First-principles data

Q: What does HSEsol give for SrCuScSe3 in P21/m?
A: The calculated least direct gap is 1.24 eV, the density is 5.26 g/cm³ and the energy above competing phases is 5 meV/atom.